Within r2SCAN, tetragonal TaMo4 (space group I4/m) is found to have a mean energy for a set of vacant lattice sites of 3.80 eV.